{"compound": "AgCuF6", "space_group": "R-3, No. 148", "method": "DFT-PBEsol", "VRH shear modulus G [GPa]": 22.85, "modulus of elasticity (Hill average) [GPa]": 52.51, "elastic modulus C11 [GPa]": 49.88, "elastic modulus C12 [GPa]": -6.61, "elastic modulus C13 [GPa]": 24.20, "elastic modulus C33 [GPa]": 72.15}
{"compound": "CdSiN2", "space_group": "I-42d, No. 122", "method": "DFT-PBEsol", "VRH shear modulus G [GPa]": 91.06, "modulus of elasticity (Hill average) [GPa]": 235.3, "elastic modulus C11 [GPa]": 294.1, "elastic modulus C12 [GPa]": 129.9, "elastic modulus C13 [GPa]": 156.5}
{"compound": "Li2Hg2TeSe", "space_group": "C2/m, No. 12", "method": "DFT-PBEsol", "VRH shear modulus G [GPa]": 9.33, "modulus of elasticity (Hill average) [GPa]": 24.31, "VRH Poisson's ratio": 0.302, "longitudinal sound speed in the polycrystalline material [km/s]": 2.191, "polycrystalline shear wave velocity [km/s]": 1.166}
{"compound": "TiNiSi", "space_group": "P6_3mc, No. 186", "method": "PET-OMat-S (machine-learned potential)", "VRH shear modulus G [GPa]": 91.58, "modulus of elasticity (Hill average) [GPa]": 231.2, "elastic modulus C11 [GPa]": 309.5, "elastic modulus C12 [GPa]": 117.7, "elastic modulus C13 [GPa]": 109.2, "elastic modulus C33 [GPa]": 202.6}
{"compound": "Mo4GaC2As", "space_group": "P-6m2, No. 187", "method": "PET-OMAD-S (machine-learned potential)", "VRH shear modulus G [GPa]": 72.18, "modulus of elasticity (Hill average) [GPa]": 192.5, "elastic modulus C11 [GPa]": 264.2, "elastic modulus C12 [GPa]": 131.5, "elastic modulus C13 [GPa]": 169.2, "elastic modulus C33 [GPa]": 270.0}
{"compound": "CuInS2", "space_group": "Pmn2_1, No. 31", "method": "PET-OMAD-S (machine-learned potential)", "VRH shear modulus G [GPa]": 22.38, "modulus of elasticity (Hill average) [GPa]": 60.47, "VRH Poisson's ratio": 0.351, "longitudinal sound speed in the polycrystalline material [km/s]": 4.496, "polycrystalline shear wave velocity [km/s]": 2.153, "elastic-constant Debye temperature T_D [K]": 261.9, "expt.": "CuInS2 (chalcopyrite, I-42d): Debye temperature = 273 K (low-temperature limit, T to 0 K)"}
{"compound": "Na4GaI5", "space_group": "C2/m, No. 12", "method": "PET-MAD-S 1.6 (machine-learned potential)", "VRH shear modulus G [GPa]": 9.67, "modulus of elasticity (Hill average) [GPa]": 24.44, "VRH Poisson's ratio": 0.264, "longitudinal sound speed in the polycrystalline material [km/s]": 2.770, "polycrystalline shear wave velocity [km/s]": 1.568, "elastic-constant Debye temperature T_D [K]": 160.8}
{"compound": "TiAuSi2", "space_group": "P4/mmm, No. 123", "method": "SevenNet-0 (machine-learned potential)", "remark": "doubtful: it relaxed to a cell whose proportions differ from the given one's by over 8%", "VRH shear modulus G [GPa]": 26.64, "modulus of elasticity (Hill average) [GPa]": 74.52, "elastic modulus C11 [GPa]": 146.0, "elastic modulus C12 [GPa]": 98.17, "elastic modulus C13 [GPa]": 115.0, "elastic modulus C33 [GPa]": 165.4}
{"compound": "ZnGa2SnN4", "space_group": "I-42m, No. 121", "method": "PET-MAD-S 1.6+D3(BJ) (machine-learned potential)", "VRH shear modulus G [GPa]": 88.68, "modulus of elasticity (Hill average) [GPa]": 226.9, "elastic modulus C11 [GPa]": 231.0, "elastic modulus C12 [GPa]": 138.4, "elastic modulus C13 [GPa]": 138.9, "elastic modulus C33 [GPa]": 246.6}
{"compound": "TiAuAl", "space_group": "P-62m, No. 189", "method": "MACE-MPA-0 (machine-learned potential)", "VRH shear modulus G [GPa]": 50.26, "modulus of elasticity (Hill average) [GPa]": 134.4, "elastic modulus C11 [GPa]": 204.4, "elastic modulus C12 [GPa]": 113.0, "elastic modulus C13 [GPa]": 111.2, "elastic modulus C33 [GPa]": 166.2}
{"compound": "Au3Cu5", "space_group": "Cmmm, No. 65", "method": "PET-MAD-S 1.6 (machine-learned potential)", "VRH shear modulus G [GPa]": 42.64, "modulus of elasticity (Hill average) [GPa]": 116.0, "VRH Poisson's ratio": 0.360, "longitudinal sound speed in the polycrystalline material [km/s]": 3.793, "polycrystalline shear wave velocity [km/s]": 1.774, "elastic-constant Debye temperature T_D [K]": 247.2}
{"compound": "Mg7Sn", "space_group": "Fm-3m, No. 225", "method": "PET-MAD-S 1.6 (machine-learned potential)", "VRH shear modulus G [GPa]": 20.16, "modulus of elasticity (Hill average) [GPa]": 51.96, "elastic modulus C11 [GPa]": 59.35, "elastic modulus C12 [GPa]": 31.89, "elastic modulus C44 [GPa]": 26.07, "VRH Poisson's ratio": 0.289}